{"compound": "Al₃GeCN₃", "space_group": "#6", "method": "HSE", "volume [Å³ per atom]": 10.8}
{"compound": "Bi₄ZnCe₂", "space_group": "#115", "method": "r2SCAN+rVV10", "density [g/cm³]": 9.49, "energy above competing phases [meV/atom]": -16, "cohesive energy [eV/atom]": 3.62, "states at Fermi level [per eV per atom]": 0.41}
{"compound": "NiTaP₂", "space_group": "#62", "system": "(210) surface, spin polarization neglected", "method": "r²SCAN", "work function [eV]": 4.61}
{"compound": "ordered Zr₀.₂₅Ti₀.₇₅As", "space_group": "#156", "method": "r²SCAN", "volume [Å³ per atom]": 18.1}
{"compound": "10H-silicon carbide", "space_group": "#156", "system": "(10-10) surface", "observed": "SiC (hexagonal, P63mc): mean surface energy 3 J/m²", "method": "r2SCAN+rVV10", "remark": "may be polar", "surface energy [J/m²]": 3.69}
{"compound": "Rh2CrIn", "space_group": "Fm-3m", "method": "r²SCAN", "shear modulus [GPa]": 40, "Young's modulus [GPa]": 112}
{"compound": "body-centered cubic tungsten", "system": "(110) surface, slab: large", "method": "r²SCAN", "adsorption energy of O by r2SCAN [eV]": -1.86}
{"compound": "In₄SiS₄", "space_group": "#205", "method": "HISS", "calculated band gap by HISS [eV]": 2.78, "calculated excess of the least direct gap over the band gap by HISS [eV]": 0.00}
{"compound": "InSmS₃", "space_group": "#62", "observed": "InSmS3 (orthorhombic, Pbam): density 5.04 g/cm³ (X-ray density)", "method": "r²SCAN", "density [g/cm³]": 5.68, "energy above competing phases [meV/atom]": 74}
{"compound": "TbSeO₃F", "space_group": "#11", "method": "r²SCAN", "remark": "4f moments left out", "net magnetic moment [μB per atom]": 0.00}
{"compound": "indium molybdate", "space_group": "#60", "method": "r²SCAN", "volume [Å³ per atom]": 18.5}
{"compound": "HfO2", "space_group": "Pca21", "system": "Mo on Hf's site", "method": "the study of a defect in HSE06 (with r2SCAN's lattice and size correction)", "defect's donor level by HSE06, below the conduction-band bottom [eV]": 3.63, "defect's acceptor level by HSE06, above the valence-band top [eV]": 3.81, "defect's deepest level by HSE06, from the nearer band edge [eV]": 2.46}